Computed values

trigonal CuGa4 in No. 152 by GGA-PBEsol -> ΔH_f -0.04 eV per atom